DFT results

At the r2SCAN+rVV10 level, Sr2GaOsO6 (C2, monoclinic) shows a magnetic moment of 0.0 μB per atom.

According to GGA-PBE, Ti2CuSb3 (P-4m2, tetragonal) has a magnetic moment of 0.0 μB per atom.

At the GGA-PBE level, CsCu2Br3 (Cmcm) shows a magnetic moment of 0.0 μB per atom.

According to r2SCAN+rVV10, AgIO3 (R3c) has a magnetic moment of 0.0 μB per atom.

At the r2SCAN meta-GGA level, TaRe2 (P6_3/mmc, hexagonal) shows a magnetic moment of 0.0 μB per atom.

According to HSE06 hybrid DFT, MgBeSe2 (I-42d, tetragonal) has a magnetic moment of 0.0 μB per atom.

At the r2SCAN+rVV10 level, 1T-TiSe2 (P-3m1, trigonal) shows a magnetic moment of 0.0 μB per atom.

According to GGA-PBE, CoCrF6 (R-3, rhombohedral) has a magnetic moment of 0.1 μB per atom.